Zn8Sr3 in Immm was studied in r²SCAN, where its average atomic basin volume of strontium from Bader analysis equals 20.4 Å^3 and its average atomic basin volume of zinc from Bader analysis equals 23.8 Å^3.
RhK4O5 in I4 was studied in r²SCAN, where its electron band mass equals 38.00 m_e.
Within r²SCAN, Al2Ni2La3 in Pbcm is found to have a ΔE_f of -0.42 eV atom⁻¹.
SnY6Te3S2 in C2/m was studied in r2SCAN+rVV10, where its bare conduction-electron plasma energy E_p equals 3.42 eV, its lowest bare plasma energy over all polarisations equals 2.48 eV, its lowest-energy plasmon equals 16.13 eV, its total solar absorptance of an opaque surface equals 57 %, its visible transmittance T_vis at a film thickness of 10 nm equals 47 % and its hyperbolic bandwidth equals 0.45 eV.
VRh6Pt5 in Cmmm was studied in r²SCAN, where its V 3d partial density of states at the Fermi level per eV per V atom equals 0.60, its Rh 4d partial density of states at the Fermi level per eV per Rh atom equals 1.17 and its Pt 5d partial density of states at the Fermi level per eV per Pt atom equals 0.72.
Within r2SCAN+U+rVV10 shifted to the HSE06 gap, CrAgRb2Cl6 in P-3m1 is found to have a photon energy at which the direct absorption coefficient reaches 1 μm⁻¹ of 3.23 eV, a calculated absorption onset energy minus bandgap of 0.10 eV, a photon energy at which the direct absorption coefficient reaches 10 μm⁻¹ of 4.54 eV, a direct-transition absorption coefficient α(589 nm) of 0.00 per μm and an ideal solar cell efficiency for a 0.5 μm thick absorber with direct absorption only of 2.0 %.
Within r2SCAN+rVV10, Cs3Ag2CdBr9 in P-3m1 is found to have an ε_1 at 633 nm of 0.53 and an imaginary part of the relative permittivity at 633 nm of 1.4.
Au4V in I4/m was studied in r²SCAN, where its cell volume per atom equals 17.0 A^3/atom.